Simulation summary

Calculations on fcc Ni(100) deposited on cubic RuSi(100) with r2SCAN+rVV10 (remark: this method failed a lab check: work of separation) yield a work of separation of 4.32 J/m².
With r2SCAN, we obtain for TiRe/Ge(100) an interface energy of 0.49 J/m².